a mean-field microkinetic model on rev-vdW-DF2 (worse than guessing on published processes) gives the MoO$_{2}$(acac)2/O$_{2}$ thermal ALD process for Mo on Mo(110) (doses: 10 Pa for 2 s then 100 Pa for 10 s, with 5 s purges, acac: acetylacetonate) (remark: this model missed its lab check; the model has no sink for the precursor's carbon, so any that stays limits growth; saturation is unsure, as dense layers rebuild the surface; no growth of Mo, with solid MoO2 favoured; that may be false, as this functional puts deposition too far uphill) a net Mo growth per cycle (100 °C) of 0.00 atoms/nm², a net Mo growth per cycle (200 °C) of 0.00 atoms/nm², a net Mo growth per cycle (300 °C) of 0.00 atoms/nm² and a net Mo growth per cycle (400 °C) of 0.00 atoms/nm².